DFT results

Task: estimate the HISS result for the F_O defect in amorphous InGaZnO4 with a low mass density of 5.53 g cm⁻³ (at an O site originally bonded to Ga at 1.81 Å, Ga at 1.90 Å, In at 2.14 Å) (remark: a learned potential made the glass; not checked against measurements; one site in one model; includes a lasting rearrangement of the glass).
Answer: transition level below conduction band (+1/-1) -0.57 eV